Calculated properties

| crystal | symmetry | case | method | mean distance to the nearest neighbour [Å] | mean distance from the Ti site to its 12 nearest neighbours [Å] |
|---|---|---|---|---|---|
| Ti2NiSi | I-4m2 | on the lattice of Mn2NiSi | DFT (PBEsol) | 2.463 | 2.483 |